DFT results

With mBJ, we obtain for ordered Cd0.8Hg0.2Se0.2Te0.8 in I-4 a hole effective mass (harmonic mean over directions) of 0.278 m0.

Calculations on Be3CdSe3Te in R3m with PBEsol+U yield a hole effective mass (harmonic mean over directions) of 0.388 m0.

With DFT (LDA), we obtain for BiAsTe3 in P21/m a hole effective mass (harmonic mean over directions) of 0.469 m0.

With DFT (r2SCAN), we obtain for Na3LiCl3Br in P4/mmm a hole effective mass (harmonic mean over directions) of 1.252 m0 and an ω_max(Γ) of the simulation cell of 217.9 1/cm.

With DFT (r2SCAN), we obtain for CeSn3O8 in Pm-3m a hole effective mass (harmonic mean over directions) of 1.514 m0.

Calculations on Mg6Se5S in P-62m with DFT (r2SCAN) yield a hole effective mass (harmonic mean over directions) of 0.502 m0, an ω_max(Γ) of the simulation cell of 381.3 1/cm and an alloy formation enthalpy from the P63/mmc parent compounds MgSe and MgS of 6.273 meV/atom.

Calculations on ordered Rb2NaAs0.5P0.5 in P-6m2 with DFT (PBEsol) (remark: doubtful: the gap is so narrow that the bands may be inverted) yield a hole effective mass (harmonic mean over directions) of 0.850 m0.

With DFT (LDA), we obtain for Sc2S2Te in P-3m1 a hole effective mass (harmonic mean over directions) of 0.276 m0.

Calculations on Sr2Cd2In6O12Te in Fmm2 with DFT (r2SCAN) (remark: doubtful) yield a hole effective mass (harmonic mean over directions) of 7.234 m0.

With DFT (r2SCAN), we obtain for InAlO3 (indium aluminum oxide) in Pmn21 (remark: doubtful) a hole effective mass (harmonic mean over directions) of 2.893 m0.

With vdW-DF, we obtain for ordered Mg1.5Hg0.5MnS3 in P3m1 (remark: not the ground state) a hole effective mass (harmonic mean over directions) of 0.702 m0 and a largest local spin magnetic moment μ_spin of 4.509 μB.

With optB88-vdW, we obtain for HfCdAg2S2Te2 in Fmm2 a hole effective mass (harmonic mean over directions) of 0.587 m0.

With hybrid DFT (HSE06), we obtain for NiZnSn2O6 (nickel zinc tin oxide) in R3 a hole effective mass (harmonic mean over directions) of 2.020 m0 and a largest local spin magnetic moment μ_spin of 1.760 μB.

Calculations on Ba3SrGe2Se8 in Pm with DFT (LDA) yield a hole effective mass (harmonic mean over directions) of 0.428 m0.

Calculations on Li2AgBiS4 (lithium silver bismuth sulfide) in I-42m with DFT (PBEsol) yield a hole effective mass (harmonic mean over directions) of 0.313 m0, a shear modulus (VRH average) of 11.17 GPa, a Young's modulus (Voigt–Reuss–Hill average) of 30.49 GPa, a c11 of 51.07 GPa and a c12 of 41.87 GPa.

With SCAN+rVV10, we obtain for Cs4Na4PoTe3 in I4mm a hole effective mass (harmonic mean over directions) of 0.925 m0.

With DFT (r2SCAN), we obtain for ordered ZnSe0.25Te0.75 in Amm2 a hole effective mass (harmonic mean over directions) of 0.255 m0.

Calculations on In2Si2TeS5 in Cm with BEEF-vdW yield a hole effective mass (harmonic mean over directions) of 0.931 m0 and an alloy formation enthalpy from the P-31m parent compounds InSiTe3 and InSiS3 of 11.92 meV/atom.

With DFT (r2SCAN), we obtain for Cu2NaAsTe4 in I-42m (remark: doubtful) a hole effective mass (harmonic mean over directions) of 0.438 m0.

Calculations on ordered Mg0.25Cd0.5Zn0.25S in R3m with WC yield a hole effective mass (harmonic mean over directions) of 0.442 m0.

With vdW-DF3-opt1, we obtain for PbAsO2I in Cmcm a hole effective mass (harmonic mean over directions) of 0.731 m0.

Calculations on K2PdS2 (potassium palladium sulfide) in Cmc21 with r²SCAN+rVV10 (remark: doubtful) yield a hole effective mass (harmonic mean over directions) of 1.554 m0.

Calculations on Sr4Sb2O in I4mm with DFT (r2SCAN) yield a hole effective mass (harmonic mean over directions) of 0.323 m0, a shear modulus (VRH average) of 28.34 GPa, a Young's modulus (Voigt–Reuss–Hill average) of 69.30 GPa, a c11 of 93.11 GPa and a c12 of 21.41 GPa.

With DFT (PBEsol), we obtain for BiSO3F in P21/m a hole effective mass (harmonic mean over directions) of 1.061 m0.

Calculations on Rb2CaThTe4 (rubidium calcium thorium telluride) in P2/m with r²SCAN+rVV10 yield a hole effective mass (harmonic mean over directions) of 0.568 m0.

Calculations on In2Al4P5As in P3m1 with PBEsol+D3(BJ) yield a hole effective mass (harmonic mean over directions) of 0.307 m0.

With DFT (PBEsol), we obtain for magnesium tungstate (MgWO4) in Cmcm a hole effective mass (harmonic mean over directions) of 1.429 m0, a shear modulus (VRH average) of 40.81 GPa, a Young's modulus (Voigt–Reuss–Hill average) of 99.77 GPa, a Poisson's ratio (Voigt–Reuss–Hill average) of 0.222 and an isotropic aggregate VP of 4.487 km/s.

Calculations on Li2O in Fm-3m with DFT (r2SCAN) (remark: doubtful) yield a hole effective mass (harmonic mean over directions) of 1.398 m0.

With vdW-DF2, we obtain for SrSn4Se2S3 in Immm a hole effective mass (harmonic mean over directions) of 0.162 m0.

With DFT (r2SCAN), we obtain for ordered Ga0.75In0.25P0.75Sb0.25 in Amm2 a hole effective mass (harmonic mean over directions) of 0.158 m0.

With DFT (r2SCAN), we obtain for K2RbTeH in P4/mmm a hole effective mass (harmonic mean over directions) of 0.919 m0.

With vdW-DF2, we obtain for Ge2BiGaTe5 in Cm a hole effective mass (harmonic mean over directions) of 0.328 m0.